DFT results

BaYZrN3 [C2/c] by HSEsol → calculated smallest direct gap 2.43 eV, calculated energy gap including spin-orbit interaction 2.42 eV, volumetric mass density 5.91 g cm⁻³, decomposition energy (negative if stable) 34 meV atom⁻¹